Calculated properties

According to ωB97X-D3(BJ), gaseous HfCl(NMe2)2⁻ (singlet, anion of: chlorobis(dimethylamido)hafnium) has a Hirshfeld charge on the Hf atom of 0.11 e, a Hirshfeld charge on the Cl atom of -0.38 e and a Hirshfeld charge on each dimethylamido ligand of -0.37 e.
At the rev-vdW-DF2 level, Al(CH3)2F on Al-terminated Al3Ti(110) (remark: some starts fell apart, so it may be short-lived) shows a zero-point energy change on adsorption of 0 eV, a net Bader charge on the adsorbate of -1.10 e, a work function change on adsorption (one adsorbate per 1.4 nm²) of 0.01 eV and a highest harmonic wavenumber of the adsorbate of 2995 cm-1.
According to r2SCAN with half a core hole, an O atom (neighbours Ga at 1.85 Å (which has 4 O), Zn at 1.89 Å (4 O), Zn at 1.94 Å (4 O)) in amorphous In-Ga-Zn-O (In:Ga:Zn = 1:3:6) (defect-free, melt-quenched sample 3, broadened by 1 eV, energy scale aligned to the experimental peak of ZnO) (remark: not checked against measurements; a learned potential made the glass) has a peak cross-section of the O K-edge absorption (1st of 3 peaks) of 1.28 Mb, a peak cross-section of the O K-edge absorption (2nd of 3 peaks) of 0.97 Mb and a peak cross-section of the O K-edge absorption (3rd of 3 peaks) of 0.53 Mb.
At the HSE06 on r2SCAN+rVV10 geometries level, α-PbO2-type TiO2 co-doped with 1 La on Ti sites and 1 F on O sites in 16 formula units (stress-free, lowest-energy arrangement identified) (remark: the same calculation in r2SCAN+rVV10 missed its lab check; the rutile cell is partly reconstructed; the rutile cell can't hold a distortion that may lower it; the α-PbO2-type cell is partly reconstructed; these methods wrongly put other TiO2 phases below rutile; the α-PbO2-type cell's phonons weren't tested) shows an energy relative to the rutile phase of -34.7 meV per formula unit.
According to transition-state theory on optB88-vdW//r2SCAN+rVV10, the reaction O-H* + Ge2H6 → O-GeH3* + GeH4 on a-SiO2 with an OH site density of 4.1 sites/nm² (lateral cell area 1.45 nm², under 10 Pa of gas) (remark: r2SCAN+rVV10 missed its lab check on sticking probabilities; one patch of a glass that a learned potential made; the slab has a lower form; with estimated vibrations) has a log10 of the net rate per site in s⁻¹, ignoring competing reactions (150 °C) of -16.3, a log10 of the net rate per site in s⁻¹, ignoring competing reactions (250 °C) of -13.2, a log10 of the net rate per site in s⁻¹, ignoring competing reactions (350 °C) of -11.1 and a log10 of the net rate per site in s⁻¹, ignoring competing reactions (450 °C) of -9.5.
According to harmonic transition-state theory on RPBE//rev-vdW-DF2, the step from cyclo[C(CH(CH2)(CH3))CHCC(CH3)(O)CHCH]* and O* (initial state) to cyclo[C(CH(CH2)2)CHCC(CH3)(O)CHCH]* and OH* (final state) on the Ru(10-15) facet has a log10 of the forward rate constant in s⁻¹ (200 °C, per site at unit coverages) of -10.0, a log10 of the forward rate constant in s⁻¹ (300 °C, per site at unit coverages) of -6.1, a log10 of the forward rate constant in s⁻¹ (400 °C, per site at unit coverages) of -3.4 and a log10 of the backward rate constant in s⁻¹ (300 °C, per site at unit coverages) of 0.2.
According to ωB97X-D3(BJ), gaseous TeO2Cl (name: chlorodioxotellurium) has a shortest Te-O distance (center to ligand) of 1.766 Å, a longest Te-O distance (center to ligand) of 1.914 Å, a Te-Cl distance of 2.320 Å, a smallest Cl-Te-O angle of 97 degrees, a largest Cl-Te-O angle of 103 degrees and a O-Te-O angle of 105 degrees.
At the r2SCAN+rVV10 level, the reaction Ga(C2H5)3(g) → Ga(C2H5)2* + C2H5* (dissociative adsorption; the two halves go to facing atoms of two dimer rows) at whichever two nearby dimer atoms give the lowest path (bare Si and bare Si) on adsorbate-free Si(001)-(2×1) (surface supercell of 2.36 nm²) (remark: a state with two lone dangling bonds may have a lower, spin-polarized form) shows a zero-point correction to the reaction energy (from the separated reactants to the product) of 0.03 eV.
According to scalar-relativistic ωB97M-V, an isolated neutral Sc–As atom pair (lowest-energy state found, zero impact parameter, as a function of c.m. collision energy) (remark: not checked against measurements) has a distance of closest approach (at 1000 eV) of 0.533 Å and a distance of closest approach (at 3000 eV) of 0.368 Å.
According to scalar-relativistic MP2, an isolated neutral B–Sn atom pair (energies in the center-of-mass system, classical scattering by the repulsive branch of the lowest state identified) (remark: not checked against measurements) has a momentum-transfer cross section (at 100 eV) of 2.62 Å², a momentum-transfer cross section (at 300 eV) of 1.47 Å², a momentum-transfer cross section (at 1000 eV) of 0.684 Å² and a momentum-transfer cross section (at 3000 eV) of 0.289 Å².
At the HSE06 level, a vacancy on the P sublattice in zinc-blende gallium phosphide in No. 216 (charge +2, spin 1/2, about C3v symmetry, nucleus: Ga with 4 P at 2.35 to 2.40 Å, 3.66 Å from the atom with the most spin, mean of 6 alike) (remark: this charge is never the stable one) shows a net spin on the atom (in its Voronoi cell) of 0.006 electrons, a net s spin on the atom (in its PAW sphere) of 0.002 electrons, a net p spin on the atom (in its PAW sphere) of 0.003 electrons and a net d spin on the atom (in its PAW sphere) of 0.001 electrons.
According to r2SCAN, an O atom (bonded to 3 Ga and 1 Zn; 2.89 Å from the defect) at an O vacancy holding two H (charge +2; as one H on metal and a hydroxyl; the missing O was bonded to 1 Ga and 3 Zn; nearest metals Ga at 1.7 Å, Zn at 2.1 Å, Zn at 2.2 Å, Zn at 2.7 Å and Ga at 3.0 Å) in amorphous In-Ga-Zn-O (In:Ga:Zn = 1:3:2) (remark: not checked against measurements; a learned potential made the glass; includes a lasting rearrangement of the glass; without the cell's charged background, about 0.2 eV higher per unit of positive charge; with the core hole its sign may differ) has an initial-state O 1s binding-energy shift (relative to its element's mean in the defect-free film) of 1.04 eV and an initial-state O 1s binding-energy shift (relative to the same atom without the defect) of 0.21 eV.
According to PBEsol ΔSCF on r2SCAN+rVV10 geometries, a Pt atom (bonded to 3 C, and to 2 Al and 2 Ru of the surface) of intact adsorbed Pt(MeCp)Me3 on clean RuAl(110) (at a coverage of 1.00/nm²) (remark: its lab check passed, but had no case like this; partly dissociated, with a bond stretched by over 18%; its calibration, in a metal, may not carry over; at best metastable, as a reacted form is lower; less sure for a transition metal in a compound) has a core-level Pt 4f7/2 binding energy (from the Fermi level, calibrated to one measured line) of 71.99 eV.
At the rev-vdW-DF2 level, CH3N(CH2)CH2CHN(CH3)CH3 adsorbed on Co/Si-terminated CoSi(100) shows a net Bader charge on the adsorbate of -0.52 e, a work function change on adsorption (one adsorbate per 1.17 nm²) of -1.41 eV and a highest harmonic wavenumber of the adsorbate of 3063 cm-1.
According to HISS, the N-for-O substitution in amorphous In-Ga oxide with 1 In to every 2 Ga (in place of an O atom that was bonded to Ga at 1.94 and 1.97 Å and In at 2.19 Å, Fermi level at the bottom of the conduction band, with 1/2 N2 and 1/2 O2 as references) (remark: a learned potential made the glass; not checked against measurements, and a related check on crystals missed; one site in one model) has a formation energy (charge +1) of 6.59 eV and a formation energy (charge -1) of 3.82 eV.
According to HSE06 (relaxed in HSE06), V_O defect in amorphous InGaZnO4 generated with a cooling rate of 270 K/ps (S4 (168-atom structural model)) (remark: a learned potential made the glass; not checked against measurements; the RPA puts such levels lower in energy) has a transition level below conduction band (+2/0, between each charge's most stable site) of -0.36 eV.
At the ωB97M-V//ωB97X-D3(BJ) level, ZrO⁻(g) → Zr⁻(g) + O(g) (remark: not checked against measurements; an atom's spin-orbit lowering may be too small) shows a dissociation energy at 0 K of 8.43 eV.
At the CCSD(T)//ωB97X-D3(BJ) level, the gas-phase dissociative electron attachment e⁻ + AlMe(OMe)2 → AlMe(OMe) + OCH3⁻ (remark: not checked against measurements) shows a thermochemical threshold energy at 0 K of 3.47 eV.
According to harmonic transition-state theory on r2SCAN+rVV10//rev-vdW-DF2, CH3NH(ads) → CH2NH(ads) + H(ads) on the Cu(111) surface (remark: the same calculation in rev-vdW-DF2 missed its lab check on barriers) has a log10 of the forward rate constant in s⁻¹ (200 °C) of 3.0, a log10 of the forward rate constant in s⁻¹ (300 °C) of 4.8, a log10 of the forward rate constant in s⁻¹ (400 °C) of 6.1 and a log10 of the backward rate constant in s⁻¹ (300 °C, per site at unit coverages) of 6.8.
According to PBE0-D3(BJ)//ωB97X-D3(BJ), gas-phase negative ion formation via e⁻ + RhH(PF3)3 → Rh(PF3)3⁻ + H (remark: not checked against measurements) has a thermochemical threshold energy at 0 K of -0.07 eV.
According to rev-vdW-DF2, B substituting for one Al atom at a depth of 2.5 Å in Al/Sc-terminated Al3Sc(111) has a height of B above the clean surface's top atoms of -2.14 Å, a displacement of B from the lattice site of 0.73 Å, a distance from B to the nearest Al of 2.39 Å, a distance from B to the nearest Sc of 2.63 Å, a Bader charge of B of -1.90 e and a largest displacement of a host atom of 0.38 Å.
At the r2SCAN+rVV10 level, Sb single atom on pristine 1H-phase MoS2 monolayer, free-standing (remark: this method missed its lab check) shows a binding energy (at its deepest site, against the free atom, positive if bound) of 0.28 eV, an energy relative to the free atom (at the transition state for passing through) of 5.88 eV, an energy relative to bulk Sb (at its deepest site) of 2.51 eV and an energy relative to bulk Sb (at the transition state for passing through) of 8.67 eV.
At the r2SCAN+rVV10 level, a free-standing (0001) film of 4 cation layers cut from wurtzite (P63mc) ZnO (2×2 cell, with 1 × (O²⁻ added on the positive face and O²⁻ taken off on the negative face) per 36 Å² cell) (remark: not checked against measurements) shows a change from the bulk in the spacing between cation layers 1 and 2 (counted from the polarization's positive face) of 0.2 %, a change from the bulk in the spacing between cation layers 2 and 3 (counted from the polarization's positive face) of 0.0 % and a change from the bulk in the spacing between cation layers 3 and 4 (counted from the polarization's positive face) of 0.3 %.
At the r2SCAN+rVV10//rev-vdW-DF2 level, the reaction NH* → H* + N* on Si/Ti-terminated C54-TiSi2(131) (axes a < b < c) (remark: the same calculation in rev-vdW-DF2 missed its lab check) shows an activation barrier from the adsorbed reactant of 1.74 eV.
According to HSE06 (partly with r2SCAN force constants) + T-matrix and Boltzmann transport, Nb at the Hf position in monoclinic hafnium oxide (direction-averaged, q = +1, n_def = 1e20 cm⁻³, carrier-phonon scattering not included) (remark: the same calculation in r2SCAN missed its lab check on dopants that give free carriers; the defect's scattering is probably a little low; the host's anharmonic force constants fit less well than usual) has a lattice thermal conductivity at 300 K (with only the defect's force-constant change) of 12.7 W/(m K).
According to HSE06 (relaxed in HSE06), H interstitial in 1:1:4 (In:Ga:Zn) amorphous In-Ga-Zn oxide (model 2 (156 atoms/cell), Fermi level at EC, reservoir ½H2) (remark: a learned potential made the glass; not checked against measurements) has a formation energy at the most stable site (charge +1) of -1.29 eV and a formation energy at the most stable site (charge -1, counting only the hydride at -1) of 0.73 eV.
According to r2SCAN+rVV10 with HSE06 band edges, Br at the S position in molybdenite (molybdenum disulfide) in No. 194 (remark: this method missed its lab check) has a transition level above valence band (+1/0) of 1.01 eV and a transition level below conduction band (+1/0) of 0.47 eV.
According to B3LYP-D4/C-PCM, the aqueous cleavage of the Si-N bond of Si(OH)3-NH2 (a cluster model of silicon nitride) by acid hydrolysis with H3O⁺ (4 further explicit waters, etchant at 1 mol/L, associative path) (remark: this method missed its lab check; ωB97M-V's Si-N barriers are far below those from measured etch rates) has a Gibbs energy rise at 25 °C (between the two points that set ωB97M-V's barrier) of 19.9 kJ/mol.
According to RPBE, Au_2 cluster on the clean TaC(100) surface (unreacted adsorbed state) (remark: the same calculation in r2SCAN+rVV10 missed its lab check) has an energy of the heaped or upright form less the flat-lying form of 0.32 eV.
According to HSE06 on r2SCAN geometries, a Zn atom (bonded to 5 O; 3.68 Å from the defect) at interstitial H (charge +1; as a hydroxyl; nearest metals Ga at 2.4 Å, Zn at 2.5 Å, Zn at 2.5 Å, Zn at 2.6 Å and Zn at 2.8 Å) in amorphous Ga-Zn oxide (Ga:Zn = 1:2) (remark: such values missed their lab check; a learned potential made the glass; includes a lasting rearrangement of the glass) has a quadrupole coupling C_Q of ⁶⁷Zn of -19.7 MHz.
At the ωB97M-V//ωB97X-D3(BJ) level, dissociative electron ionisation of an isolated TiFCl molecule into TiF⁺, atomic chlorine and 2 outgoing electrons (remark: not checked against measurements) shows a thermochemical threshold energy at 0 K of 11.79 eV.
According to HSE06, W at the Zr position in zirconia in No. 137 (remark: spin-orbit coupling matters here, and is left out; less sure for a partly filled d or f shell; the host's gap may be too narrow) has a transition level above valence band (+2/+1) of 3.50 eV, a transition level below conduction band (+2/+1) of 2.24 eV, a transition level above valence band (+1/0) of 3.94 eV, a transition level below conduction band (+1/0) of 1.80 eV, a transition level above valence band (0/-4) of 5.06 eV and a transition level below conduction band (0/-4) of 0.67 eV.